Task: estimate the r²SCAN result for CaNa₂TeS₄ in Imma.
Answer: energy spacing of the two uppermost valence bands 0.15 eV

Q: What does r²SCAN+rVV10 give for NaBaHgAs in F-43m?
A: The energy spacing of the two uppermost valence bands is 0.68 eV.

Q: What does r²SCAN give for Ta₂Ba₄O₉ in P6₃/m?
A: The energy spacing of the two uppermost valence bands is 0.00 eV.

Q: What does r²SCAN+rVV10 give for MgAgCsBr₄ in P2₁/m?
A: The energy spacing of the two uppermost valence bands is 0.24 eV.

Task: estimate the r²SCAN result for GaSrF₅ in C2/c.
Answer: energy spacing of the two uppermost valence bands 0.00 eV

Q: What does r²SCAN give for SnInF₅ in Immm?
A: The energy spacing of the two uppermost valence bands is 2.84 eV.

Task: estimate the r²SCAN+rVV10 result for Cs3GeSe3 in C2/c.
Answer: energy spacing of the two uppermost valence bands 0.00 eV

Task: estimate the r²SCAN+rVV10 result for C₇H₇NO₅S in P-1.
Answer: energy spacing of the two uppermost valence bands 0.02 eV

Q: What does r²SCAN+rVV10 give for Zn₂CuNaCl₆ in C2/c?
A: The energy spacing of the two uppermost valence bands is 0.00 eV.

Q: What does r²SCAN give for Sc₂Si₉B₃₆C in Cm?
A: The energy spacing of the two uppermost valence bands is 0.31 eV.

Task: estimate the r²SCAN result for YAgO2 in Pnma.
Answer: energy spacing of the two uppermost valence bands 0.46 eV

Task: estimate the r²SCAN result for Zn₂TlRb₂F₇ in I4/mmm.
Answer: energy spacing of the two uppermost valence bands 0.55 eV

Q: What does r²SCAN+rVV10 give for Ga₂SrBa₂As₄ in C2/m?
A: The energy spacing of the two uppermost valence bands is 0.45 eV.

Task: estimate the r²SCAN+rVV10 result for C₇H₇ClO₂S in P2₁/c.
Answer: energy spacing of the two uppermost valence bands 0.00 eV

Task: estimate the r²SCAN+rVV10 result for C₃₄H₃₀O₈ in P-1.
Answer: energy spacing of the two uppermost valence bands 0.69 eV

Task: estimate the r²SCAN+rVV10 result for ZrNa₂TeSe₂ in C2/m.
Answer: energy spacing of the two uppermost valence bands 0.17 eV